Within RPBE on rescaled PBEsol geometries, the (5 5 -2) surface of Mo [Im-3m] (unreconstructed, vicinal to (110)) (remark: not checked against measurements) is found to have a vacuum work function of 3.96 eV. Rh(111) with one in four surface atoms substituted by Mg was studied in r2SCAN+rVV10 (remark: the slab's magnetism may be an artefact; the added element's arrangement is assumed), where its vacuum work function equals 4.75 eV. Cleavage fracture on a (0001) plane decorated with Li_Ru substitutional defects in Ru [P63/mmc, no. 194] (Γ_Li = 3.95 nm⁻² (1 per 4 primitive 2D cells), cell charge q = 0, cut between atomic planes spaced by 2.13 Å, post-cleavage state with Li on the geometry-optimized surface) was studied in r2SCAN, where its vacuum work function (of the face with Li) equals 4.42 eV. Within RPBE//rev-vdW-DF2, the (301) surface of CoSi [P213] (outer planes as cut: Co/Co/Co/Si at depths of 0.0/0.1/0.3/0.6 Å) (remark: not checked against measurements) is found to have a vacuum work function of 4.25 eV. As measured, CoSi (P213) has a work function of 4.87 eV (polycrystal).